Calculations on dissociation of adsorbed CCN into C2* and N* on Si-terminated Mo3Si(110) with harmonic transition-state theory on RPBE//rev-vdW-DF2 yield a log10 of the forward rate constant in s⁻¹ at 200 °C of -1.0, a log10 of the forward rate constant in s⁻¹ at 300 °C of 1.4, a log10 of the forward rate constant in s⁻¹ at 400 °C of 3.1 and a 300 °C reverse rate constant per site at unit coverages, log10(k/s⁻¹) of 2.5.

Calculations on Sn(NMe2)4 adsorbed on AlN(0001), with NH2 on three in four of the top Al atoms and NH3 on the rest (molecularly adsorbed at 1.00 per nm²) with RPBE-D3//r2SCAN+rVV10 (remark: not checked against measurements; the slab has an unscreened polarization field) yield an adsorption energy, defined as E(adsorbate/surface) − E(surface) − E(free adsorbate) of -0.72 eV.

Calculations on the gas-phase dissociative electron attachment e⁻ + SeEtF → SeF + C2H5⁻ with r2SCAN-D4//ωB97X-D3(BJ) (remark: not checked against measurements) yield a thermochemical threshold at 0 K of 2.96 eV.

With RPBE, we obtain for the coincidence interface of RuAl(110) with N-terminated TiN(111) (commensurate 13:21 interface supercell, rotated 11.3°, TiN strained 1.7%/-1.2%) (remark: the same calculation in r2SCAN missed its lab check; an idealized interface) an interfacial adhesion energy of 1.91 J m-2.

With PW6B95-D3(BJ)//ωB97X-D3(BJ), we obtain for the gas-phase ligand-exchange reaction MoOCl4 + Al(CH3)3 → MoO(CH3)Cl3 + Al(CH3)2Cl (remark: not checked against measurements) an enthalpy of reaction at 298 K of -83.3 kJ/mol.

Calculations on La-doped wurtzite GaN with La on 8.33% of cation sites ((0001) film, biaxial strain ε = +2%, one Ga44La4N48 quasirandom cell, no domain walls) with r²SCAN (remark: the same calculation in r2SCAN+rVV10 missed its lab check) yield an out-of-plane d33,f of a substrate-clamped film of 3.59 pm/V.

Calculations on the Σ21 (4-21)[11-2] symmetric tilt grain boundary in bcc Nb with r²SCAN yield a largest interstitial void radius, measured to the nearest nucleus of 2.21 Å.

Calculations on an isolated pair of neutral Ne and Na atoms (lowest electronic state found, positive if the Na end is positive) with scalar-relativistic r2SCAN yield a dipole moment at a separation of 0.8 Å of -0.27 D, a dipole moment at a separation of 0.9 Å of -0.47 D, a dipole moment at a separation of 1 Å of -1.07 D, a dipole moment at a separation of 1.1 Å of -1.48 D, a dipole moment at a separation of 1.2 Å of -1.69 D and a dipole moment at a separation of 1.3 Å of -1.82 D.

Calculations on the gas-phase reaction Si(iPr)(NMe2)3 → SiH(NMe2)3 + propene with ωB97M(2)//PBE0-D3(BJ) (remark: not checked against measurements) yield a reaction enthalpy at 298 K of 114.3 kJ/mol.

With HSE06-D3(BJ)//r2SCAN+rVV10, we obtain for the etch step (*Si)2(*SiF)SiF + HF(g) → (*Si)2SiF2 + *SiHF (HF breaking the Si-Si dimer bond; doped with P; P in place of a subsurface Si, two bonds from the site) on F-Si(100) surface (2×1, 1 F on each dimer atom) (simulation cell of 1.18 nm²) (remark: a state is metallic, and so sensitive to the k-mesh; its electronic state is in doubt; its k-points omit Γ, so the gap may be too wide) a calculated HOMO–LUMO gap of the thin slab before the step, including surface states of 0.00 eV and a calculated thin-slab band gap including surface states at the transition state of 0.00 eV.

Calculations on the aqueous cleavage of the Si-O bond of Si(OH)2-O in the ring Si(OH)2O(SiH2O)4 (a cluster model of SiO2) by HF (associative pathway, 3 additional explicit waters, etchant concentration 1 mol/L) with ωB97M-V/SMD//B3LYP-D4 (remark: this method missed its lab check) yield a G_rel of the reactant complex (RC) at 25 °C, with the infinitely separated reactants set to zero of 15.5 kJ/mol, a ΔG at 25 °C from the separated reactants to the first transition state (Si–F bond formation with hydrogen transfer) of 45.9 kJ/mol, a G(adduct intermediate) − G(separated reactants) at 25 °C of 36.3 kJ/mol, a ΔG(TS2, Si–O cleavage + H transfer) vs. separated reactants at 25 °C of 41.9 kJ/mol and a Gibbs free energy change from the separated reactants to the product complex at 25 °C of 8.6 kJ/mol.

With LAK on r2SCAN geometries, we obtain for an In atom (bonded to 6 O at 2.10 to 2.41 Å) (the lower in coupling of 2 such) in amorphous indium gallium oxide with an atomic In:Ga ratio of 3:1 (defect-free quenched configuration #4) (remark: such values missed their lab check, which had only other elements; a learned potential made the glass) a C_Q(¹¹⁵In) of -135 MHz.